Simulation summary

Mo(100) with subsurface interstitial S (1.3 S atoms/nm², lowest-energy site 2.15–4.3 Å below the surface) was studied in rev-vdW-DF2, where its largest displacement of a host atom equals 0.85 Å and its strain energy of the host lattice equals 3.57 eV.